formula  symmetry  functional  ρλ along the worst axis [×10⁻¹⁶ Ω m²]
TiTaSi2As2  P4mm  r2SCAN  58.3